1. hexagonal PdPt₃CaB (#191): r2SCAN+SOC density of states within about 0.4 eV of the Fermi energy 0.429 states/eV per atom
2. CrRu5Al4 (P4/mmm), (110) surface, 6.3 Å film: DFT-r2SCAN (remark: doubtful) mean NN distance 2.539 Å, height difference between the highest and lowest nuclei in the film 4.249 Å, minimum distance between any two atoms 2.495 Å
3. rhombohedral copper chromium disulfide (CuCrS₂) (#160), (112̄0) slab, 5.2 Å film: DFT-r2SCAN largest atomic spin magnetic moment 3.269 μ_B
4. ZrMn₂Ge₂, (100) slab, about 8 Å thick (on the ordered crystal's own axes), with Ti for the outermost Mn: DFT-PBEsol WF 4.61 eV
5. La2SbSe (R-3m), (11-20) surface, 6.6 Å film: vdW-DF-cx density of states within about 0.2 eV of the Fermi energy 0.457 states/eV per atom
6. rhombohedral Sn₆GeSi₃ (#160), neutral Sn monovacancy (VSn) (site 1 of 6), 30-atom cell: DFT-r2SCAN (remark: doubtful: a label or description may not fit the structure that was computed) density of states within about 0.4 eV of the Fermi energy 0.254 states/eV per atom
7. cubic Sn₄Ru₄Sr₃ (#217): DFT (LDA) formation energy -0.35 eV per atom
8. Ba3CaZn2N2Sb2 (Pm): DFT-PBEsol mixing energy relative to Ca₂ZnNSb and Ba₂ZnNSb in the P21/m structure 16.48 meV/atom
9. tetragonal KRb₄F₅(100) surface (#87), 8.8 Å film: HISS (remark: doubtful: it includes the strain energy of another functional's geometry) E_surf 0.25 J/m²
10. SnNi₂Y₂, (010) slab, about 11 Å thick, with Au for the outermost Ni: DFT-PBEsol WF 4.21 eV
11. KBiS2 (P-3m1): DFT-HSE06 (remark: doubtful: it includes the strain energy of another functional's geometry) formation energy -0.78 eV per atom
12. triclinic W₄TaS₈Se₂ (#1): HSE12s (remark: doubtful: the average over energy may be far from the value at the Fermi level itself, and can even change the other way) density of states within about 0.4 eV of the Fermi energy 0.185 states/eV per atom
13. orthorhombic Al₁₀Pt₂WMoNb₂ (#42): DFT-PBEsol density of states within about 0.4 eV of the Fermi energy 0.448 states/eV per atom, mixing energy relative to NbMoPtAl₅ and NbWPtAl₅ in the Pmm2 structure -0.634 meV/atom
14. orthorhombic BiSb₃Te₆ (#44): PET-OMAD-S (machine-learned potential) formation energy -0.05 eV per atom
15. tetragonal Ga₅As₄Sb (#82): DFT-r2SCAN conduction-band effective mass 0.04 mₑ
16. trigonal InSiTe₃ (#162), Rh replacing In (RhIn), 1 in 6: PET-OMAD-S (machine-learned potential) (remark: doubtful: it includes the strain energy of another functional's geometry) substitution energy -0.15 eV
17. LuScTaNbO8 (P2): DFT-PBEsol formation energy -3.25 eV per atom
18. filled skutterudite LaRu4As12 (Im-3): N12 density of states within about 0.4 eV of the Fermi energy 0.444 states/eV per atom
19. cubic MgCa₃Sr (#221), Zn replacing Mg (ZnMg), 1 in 6: r2SCAN+rVV10 substitution energy -0.02 eV
20. rhombohedral AlZnPS(112̄0) surface (#160), 17.2 Å film: DFT-HSE06 CBM depth below vacuum 3.65 eV
21. BaCaCdAsBi (Cmc21): SevenNet-0 (machine-learned potential) Voigt–Reuss–Hill shear modulus 6.92 GPa, VRH Young's modulus 19.03 GPa, Poisson's ratio (Hill) 0.375, longitudinal sound velocity v_l (polycrystalline) 2.433 km/s, S-wave velocity of the polycrystalline material 1.088 km/s, elastic Debye temperature θ_D 114.4 K
22. TaAs (Cmcm): MS-B86bl (remark: doubtful: it includes the strain energy of another functional's geometry) formation energy -0.50 eV per atom
23. rhombohedral Zn₃CdSe₂Te₂ (#160), neutral Te-on-Cd antisite defect (TeCd), 32-atom cell, from the pure elements: DFT-HSE06 formation energy E_f 3.08 eV
24. cubic WV₃ (#225), neutral vanadium monovacancy (v_{V}) (next to 8 V), 32-atom cell: DFT-r2SCAN average outward displacement of the defect's nearest neighbors -0.043 Å, largest host-atom relaxation distance 0.043 Å
25. LaZn4 (Cmcm), (110) surface, 10.6 Å film: DFT-PBEsol density of states within about 0.2 eV of the Fermi energy 0.672 states/eV per atom
26. rhombohedral Y₈As₄P₃S (#166), Sb replacing P (SbP), 1 in 6: HISS density of states within about 0.4 eV of the Fermi energy 0.141 states/eV per atom
27. Mg3Rh3Bi (R-3m), Au substituting for Bi, 1 in 4: DFT-r2SCAN substitution energy -0.30 eV
28. trigonal Pb₂BaS₃ (#164), P replacing S (PS) (next to 3 Ba and 3 Pb), 16.7% P: N12 (remark: doubtful: the moment doesn't fit the electron count, so bands are partly filled on this k-mesh) total spin moment per cell 0.751 μ_B, largest atomic spin magnetic moment 0.131 μ_B
29. trigonal K₂RbCs₃Sb₂(112̄0) surface (#156), 15.4 Å film: DFT-PBEsol E_surf 0.24 J/m²
30. tetragonal NbTlNa₂O₄ (#121), Ta replacing Nb (TaNb), 1 in 4: DFT (LDA) calculated largest energy gap near the Fermi level 3.318 eV, calculated energy gap between occupied and unoccupied states 3.318 eV
31. MgCd2Zn3Te6 (Pm), Ga substituting for Zn (site 3 of 3), 1 in 12: r2SCAN+D4 (remark: doubtful: it includes the strain energy of another functional's geometry) substitution energy 1.14 eV
32. SrAg8Ga4 (C2/m), neutral Ag vacancy (14-fold site), 26-atom cell, from the pure elements: rev-vdW-DF2 (remark: doubtful: it includes the strain energy of another functional's geometry) formation energy E_f 0.57 eV